Simulation summary

| crystal | case | method | remark | forward activation barrier from the adsorbed reactant [eV] |
|---|---|---|---|---|
| the reaction MoH2Cp2* → MoH2(Cp)* + (Cp)* on Mo(321) precovered with 1.8 (Cp) per nm² | 1.67 nm² cell | optB88-vdW//rev-vdW-DF2 | the same calculation in rev-vdW-DF2 missed its lab check on clean surfaces' barriers; an adsorbate's ring lies on the surface, and has nearly left its metal; an adsorbed state may be short-lived; it may split as it lands; the barrier may be far too high, as the path may not begin at the reactant's lowest pose | 0.43 |
| reaction Ni(iPr-dad)* → Ni* + iPr-dad* on Ni/Si-terminated NiSi(010) (axes b < a < c) | iPr-dad: 1,4-diisopropyl-1,4-diazabutadiene | rev-vdW-DF2 | this method missed its lab check; the surface itself rearranges | 0.43 |
| Al(CH3)3* → Al(CH3)2* + CH3* on Rh(211) with 7.5 CH3/nm² preadsorbed | A = 1.07 nm² | r2SCAN+rVV10//rev-vdW-DF2 | the same calculation in rev-vdW-DF2 missed its lab check on clean surfaces' barriers; an adsorbed state may be short-lived; it may split as it lands; the layer rearranges into a higher form than its reference, and a lower one may exist; the slab's lower magnetic state isn't used | 0.69 |
| surface reaction AlClI3* → AlClI2* + I* over η2-CuAl(001) (Al/Cu termination, b < c < a setting) | - | r2SCAN+rVV10//rev-vdW-DF2 | the same calculation in rev-vdW-DF2 missed its lab check | 0.01 |